At the r²SCAN+rVV10 level, the band of the N-H stretch of hydrogen-bonded NH3 bonded to Ga (mixed with the N-H stretch of hydrogen-bonded NH2 bonded to Ga; the highest in wavenumber of 3 such; 3 modes per cell) on GaN(0001) with NH₃ on one quarter of the topmost Ga atoms and NH₂ on all the others (1.0 nm² surface cell) (remark: the slab has an unscreened polarization field) shows an intensity-weighted mean harmonic frequency of 3349 1/cm and a harmonic frequency of the deuterated isotopologue (D replacing H) of 2459 1/cm.

According to DFT-r2SCAN, an O atom (bonded to 2 In and 2 Zn; 3.06 Å from the defect) at an O vacancy holding one H (charge +1; as H on metal; the missing O was bonded to 3 In and 1 Ga; nearest metals In at 2.0 Å, In at 2.2 Å, In at 2.3 Å, Ga at 2.8 Å and Zn at 3.2 Å) in amorphous mixed oxide of indium, gallium and zinc in the atomic proportions 3:1:2 (remark: such values missed their lab check; a learned potential made the glass) has a nuclear quadrupole coupling constant C_Q of ¹⁷O of 1.57 MHz and an electric field gradient asymmetry parameter of 0.57.

At the ωB97X-D3(BJ) level, the gas-phase reaction Ru(C2H5)Cp(CO)2 + SiH(NH2)3 → RuHCp(CO)2 + Si(NH2)3(CH2CH3) (second reactant: a molecular model of a hydride on nitride; surface modeled: silicon nitride) shows an entropy of the singlet transition state relative to the separated reactants at 298 K and 1 bar of -196.1 J/(mol K) and a zero-point vibrational energy contribution to the enthalpy of activation from separated reactants along the singlet path of 1.2 kJ/mol.

At the CCSD(T)//ωB97X-D3(BJ) level, the gas-phase dissociative ionization e⁻ + (SiMeCl2)2 → CH3SiCl2SiCl2⁺ + CH3 + 2 e⁻ (parent molecule: 1,1,2,2-tetrachloro-1,2-dimethyldisilane) (remark: not checked against measurements) shows a 0 K thermochemical limit for the reaction of 11.13 eV.

At the a collision-limit estimate on PBE0-D3(BJ) level, the gas-phase reaction SnMe3Et → SnMe2Et + Me (remark: not checked against measurements) shows an upper-limit estimate of log10(k_∞ / s⁻¹) at T = 200 °C of -13.0, an upper-limit estimate of log10(k_∞ / s⁻¹) at T = 300 °C of -7.6 and an upper-limit estimate of log10(k_∞ / s⁻¹) at T = 400 °C of -3.7.

At the DFT-PBEsol level, randomly placed Si atoms on Pd sites in Pd2Si (space group P-62m) (3.2 per 100 lattice sites, or 5% of the Pd sites) (remark: a cell changed shape, which a film might not allow) shows a typical nearest-neighbour Si–Si separation of 3.20 Å, a typical distance d(Si–Pd) to the closest Pd atom of 2.40 Å and a typical nearest-neighbour Pd–Pd separation of 2.79 Å.

At the DFT-r2SCAN level, an O atom (bonded to 1 In, 1 Ga and 1 Zn; 3.11 Å from the defect) at an O vacancy holding one H (charge +1; as H on metal; the missing O was bonded to 2 In, 1 Ga and 1 Zn; nearest metals In at 1.8 Å, Zn at 2.2 Å, Ga at 2.2 Å, In at 2.5 Å and Zn at 3.4 Å) in amorphous In-Ga-Zn oxide (In:Ga:Zn = 1:3:6) (remark: such values missed their lab check; a learned potential made the glass; includes a lasting rearrangement of the glass) shows a nuclear quadrupole coupling constant C_Q of ¹⁷O of 4.51 MHz and an electric field gradient asymmetry parameter of 0.64.

According to PBEsol ΔSCF on r²SCAN+rVV10 geometries, a surface Hf atom (bonded to 6 O, and to O of the adsorbate; 1.0 Å below the adsorbate-free surface's top heavy atom; one of 2 alike) beside intact adsorbed acetylacetone (enol) on pristine (1̄11) facet of m-HfO₂ (adsorbate coverage of 0.76 per nm²) (remark: its lab check passed, but had no case like this; its calibration, in a metal, may not carry over; at best metastable, as a reacted form is lower; less sure for a transition metal in a compound) has a Hf 4f7/2 binding energy (referenced to the vacuum level of the adsorbate-free surface, calibrated to one measured line) of 21.28 eV.

At the HSE06 on r²SCAN geometries level, an O atom (of a hydroxyl; neighbours Ga at 1.89 Å (which has 4 O), Zn at 2.14 Å (4 O), Zn at 2.43 Å (4 O); H at 0.980 Å; 0.98 Å from the defect) at interstitial H (charge -1; as a hydroxyl; nearest metals Ga at 2.3 Å, Ga at 2.4 Å, Ga at 2.7 Å, Zn at 2.7 Å and Zn at 2.7 Å) in amorphous InGaZnO4 (remark: such values missed their lab check; a learned potential made the glass; the structure isn't a minimum in HSE06; it may ionize in a larger cell; metals trap two of the electrons, and in HSE06 such forms are almost never as stable as charge +1; includes a lasting rearrangement of the glass) shows a nuclear quadrupole coupling constant C_Q of ¹⁷O of -5.53 MHz and an electric field gradient asymmetry parameter of 0.70.

According to ωB97M-V/SMD//B3LYP-D4 with 12 explicit outer waters, the aqueous species Cu(OH)₃(H₂O)₂⁻ (square pyramidal, doublet) has a net IAO charge on the outer-sphere waters of -0.43 e.

At the rev-vdW-DF2//r²SCAN+rVV10 level, the reaction O(g) → O(surface) on Pt(111) slab, initially bare, with O surface coverage of 1.2 atoms per square nanometre (0.80 nm² supercell) (remark: r2SCAN+rVV10 missed its lab check; r2SCAN+rVV10's magnetism here may be an artefact) shows an integral reaction energy at this coverage, averaged from zero coverage of -4.38 eV.

At the harmonic transition-state theory on RPBE//rev-vdW-DF2 level, the reaction AlI* + H* → Al* + HI* on Cu(111) (remark: no saddle, and the path may rise further) shows a common logarithm of the rate constant of the forward reaction in s⁻¹ per site, at 200 °C and unit coverages of -8.1, a common logarithm of the rate constant of the forward reaction in s⁻¹ per site, at 300 °C and unit coverages of -4.0 and a common logarithm of the rate constant of the forward reaction in s⁻¹ per site, at 400 °C and unit coverages of -1.1.

According to r²SCAN + Boltzmann transport with a constant relaxation time, Pd₃NaSi₂ (space group Imm2, orthorhombic) (r²SCAN meta-GGA geometry, axes labelled b, a, c from longest to shortest) (remark: this method missed its lab check on Hall coefficients for a constant mean free path) has a normal Hall coefficient at 295 K (low field along a, negative for n-type conduction) of 0.015 ×10⁻¹⁰ m³/C, an ordinary Hall coefficient for B ∥ b and ω_cτ ≪ 1 at 295 K (R_H < 0 for electrons) of -11.8 ×10⁻¹⁰ m³/C, a low-field ordinary Hall coefficient R_H at 295 K for B ∥ c of -8.44 ×10⁻¹⁰ m³/C and a direction-averaged initial slope dρ_H/dB of the ordinary Hall resistivity at 295 K (negative if electron-like) of -6.73 ×10⁻¹⁰ m³/C.

According to PBEsol ΔSCF on HSE06 geometries, an O atom (bonded to 1 Ga at 1.75 Å, 1 Zn at 2.00 Å and 1 In at 2.08 Å; 3.0 Å from the defect's centre; 1.8 Å into the amorphous InGa3Zn2O8 from the interface) at an O vacancy with added F (charge +1; 0.8 Å into the amorphous InGa3Zn2O8 from the interface) in a stack of a-HfO₂/a-InGa₃Zn₂O₈ stack (remark: atoms' shifts narrowly missed their lab check; one small model of the interface; includes a wider rearrangement of the stack) has a ΔE_B(O 1s) referenced to the average line position inside the a-InGa₃Zn₂O₈ layer without the defect of -0.08 eV, a ΔE_init(O 1s) relative to the mean binding energy inside defect-free a-InGa₃Zn₂O₈ of -0.20 eV and an O 1s final-state shift, referenced to the mean peak position in the interior of the pristine amorphous InGa₃Zn₂O₈ of 0.12 eV.

At the r²SCAN+rVV10 level, SiPh(OMe)3 adsorbed on W(110), with half a layer of O in threefold hollows (2×1) (non-dissociative adsorption, θ = 0.59 nm⁻²) shows a net charge of the adsorbed species by Bader partitioning of 0.07 e and a work function change upon adsorption of -0.93 eV.

At the ωB97X-D3(BJ) level, the pre-reaction complex of the gas-phase oxidative addition Ru(CH₂CHCHCH₂)(CO)₂ + HI → RuH(CH₂CHCHCH₂)I(CO)₂ (multiplicity = 1) shows an entropy with respect to the infinitely separated reactants (298 K, 1 bar) of -141.3 J/(mol K) and a sum of Hirshfeld charges on the atoms of the first reactant of -0.18 e.

At the optB88-vdW//rev-vdW-DF2 level, the elementary step MoOBr₄* + * → MoOBr₃* + Br* on Mo(321) (remark: this method puts whole depositions too far uphill) shows a reaction energy for separately adsorbed reactants and products of -2.44 eV.

At the PBEsol ΔSCF on r²SCAN geometries level, the Si_La–Vac_La complex in hexagonal lanthanum(III) oxide (space group P3̄m1, trigonal) (charge -2, atom: O with 1 Si at 1.64 Å and 3 La at 2.55 to 3.21 Å, 1.6 Å from the defect) (remark: such values missed their lab check) shows an O 1s binding energy shift with respect to the corresponding site in the pristine bulk of 0.54 eV and a ΔE_B(O 1s) relative to the perfect-crystal O site average of 0.67 eV.

At the TASK on r²SCAN geometries level, hexagonal ZnO (P63mc) with H substituting for 2.78% of the O atoms (1.2×10²¹ cm⁻³) (periodic impurity array (q = 0), undoped r2SCAN latt. params., site sym. 3m, w/o SOC) (remark: the same calculation in HSE06 missed its lab check; another form is close in energy, and other methods may prefer it) shows a Fermi level position above the VBM of 3.142 eV, an optical band gap widening of 1.216 eV, an electron Drude effective mass of 0.541 m_0 and an intraband plasma frequency of 1.73 eV.

According to transition-state theory on r²SCAN+rVV10, the reaction RuO4 → RuO3* + O* at a full inhibitor layer of butanethiol (bound by BuSH → C4H9S* + ½ H2; 5.7 per nm²) on bare Ru(0001) (1.57 nm² cell, gas at 10 Pa) (remark: not checked against measurements; each molecule is taken to wait as the bound ion; from a constrained structure, not a true saddle; the adsorbed precursor is ionized, so this holds only at about one per cell; the inhibitors move aside, over an unknown barrier; the rate leaves out the wait in a deeper state, so may be far too fast; the top may be a constrained point on the way into the layer; with estimated vibrations) has a log10 A (s⁻¹), reaction from the adsorbed state, 250 °C of 12.1 and a log10[k(250 °C)/s⁻¹] for the adsorbed precursor state reacting of -1.8.

According to r²SCAN+rVV10, the reaction GeH4(g) → GeH3* + H* (dissociative adsorption) at the two atoms of one dimer (bare Si and bare Si) on clean Si(001)-2×1 (2.36 nm² cell) (remark: this method missed its lab check on barriers) has an activation barrier relative to the adsorbed state of 0.32 eV, an apparent barrier referenced to separated reactants of -0.13 eV and a reverse barrier height E_b,rev of 2.23 eV.

At the ωB97M-V/SMD//B3LYP-D4 level, H₃O⁺-mediated hydrolytic cleavage of the Si–Si bond in the silicon model cluster Si(OH)₃-SiH₃ in aqueous acid (associative pathway, 3 additional explicit waters, etchant concentration 1 mol/L) (remark: this method missed its lab check; probably too high, as the hydronium must stay beside the bond) shows a Gibbs free energy barrier at 25 °C (largest rise from the reactants or any preceding minimum) of 139.3 kJ/mol, a common logarithm of the transition-state theory (TST) rate per bond per second in 1 molar etchant at 25 °C of -11.6 and a common logarithm of the per-bond second-order rate constant k_2 in L mol⁻¹ s⁻¹ (Eyring theory, 25 °C, infinite dilution) of -11.6.

According to transition-state theory on r²SCAN+rVV10 (no better than guessing on published processes), the initial uptake of HfCl4 after the inhibitor pyridine (100 Pa; a layer with a one-molecule gap in each cell wherever it stays) on adsorbate-free C54-TiSi₂(001) with respect to amorphous SiO₂ with 4.1 surface OH groups/nm² (precursor supplied at 10 Pa) (remark: this method missed its lab check on sticking probabilities; first steps on ideal surfaces, not a film's selectivity; one patch of a glass that a learned potential made; the limits are for a further step that takes 1 s or no time; the slab has a lower form; this approach missed its lab check on selectivity; uptake on TiSi2(001) is rough) has a lower bound on log₁₀(r_TiSi₂(001)/r_SiO₂) at 150 °C of -13.9, a lower bound on log₁₀(r_TiSi₂(001)/r_SiO₂) at 250 °C of -14.6, a lower bound on log₁₀(r_TiSi₂(001)/r_SiO₂) at 350 °C of -15.1, an upper limit of log10 of the uptake rate on TiSi₂(001) over that on SiO₂ at 150 °C of -1.5, an upper limit of log10 of the uptake rate on TiSi₂(001) over that on SiO₂ at 250 °C of -2.1 and an upper limit of log10 of the uptake rate on TiSi₂(001) over that on SiO₂ at 350 °C of -2.5.

According to rev-vdW-DF2, tetragonal pentatantalum trisilicide has a nearest-neighbor Si-Si distance of 2.413 Å, a nearest Si–Ta separation of 2.562 Å and a nearest-neighbor Ta-Ta distance of 2.845 Å.